* amorphous HfO2 with 6.7 OH per nm², carrying the product of Ru(chd)(CO)3 → Ru(chd)(CO)2* + CO, H2 adsorbed, 1.19 nm² cell: transition-state theory on rev-vdW-DF2//r²SCAN+rVV10 (remark: not checked against measurements; one patch of a glass that a learned potential made) log10 k_des (k_des in s⁻¹) for desorption of the intact molecule at 350 °C 13.1, log10 k_des (k_des in s⁻¹) for desorption of the intact molecule at 450 °C 13.0